We ran r2SCAN+rVV10 on a surface Zr atom (bonded to 6 O; 1.1 Å below the surface's top heavy atom; one of 4 alike) of pristine monoclinic ZrO<sub>2</sub>(001) (remark: the surface is metastable, as it has a lower form) and found that its shortest bond length Zr-O is 1.99 Å and its longest bond length Zr-O is 2.54 Å.